Simulation summary

formula	symmetry	case	theory	remark	⟨σ<sub>∥</sub>⟩ (tension positive) [GPa]
K2TaNbO6	Imm2	-1% biaxial strain in the (010) plane	r2SCAN	doubtful: two programs disagree under PBEsol	-1.998
AgRh<sub>2</sub>Y<sub>3</sub>	P4/mmm	+0.75% biaxial strain in the (001) plane	r2SCAN	-	0.901
Ba3Lu4O9	R32	+2% biaxial strain in the (0001) plane	r2SCAN	-	5.011
trigonal Cl6 Ge1 Rb1 Sc1	P312	biaxially strained by -2.25% in the (10-10) plane, cell otherwise fixed	r2SCAN	-	-0.879
rhombohedral SSeSn4Te2	R3m, no. 160	(11-20) in-plane biaxial strain of +3.6%	SOGGA	-	2.604
SnSi<sub>4</sub>Ge<sub>2</sub>C	Cm	-1.5% biaxial strain in the (001) plane	PBEsol	-	-2.144
SnCu<sub>3</sub>	P6<sub>3</sub>/mmc	-1% biaxial strain in the (0001) plane	PBEsol	-	-1.816
WSe<sub>3</sub>	Pm-3m	+0.8% biaxial strain in the (001) plane	vdW-DF-cx	-	1.161
In<sub>4</sub>N<sub>2</sub>PSb	P3m1	-1% biaxial strain in the (0001) plane	r2SCAN	-	-1.065
SiO<sub>2</sub>	P2<sub>1</sub>/c	-0.8% biaxial strain in the (001) plane	Vashishta (force field)	-	-0.551